DFT results

crystal & symmetry & system & functional & result \\
\hline
KNaSmTaO$_5$ & P4/nmm, #129 & Ag substituting for Na, site fraction 1/4 & r²SCAN & total magnetization of the cell 20 Bohr magnetons; maximum local spin moment 4.859 Bohr magnetons \\
NbPd$_{12}$Sn$_3$ & P4/mmm, #123 & neutral vacant Pd site (site 4 of 5), 32-site supercell, all Δμ = 0 relative to the elemental phases & r²SCAN & formation energy 1.84 eV \\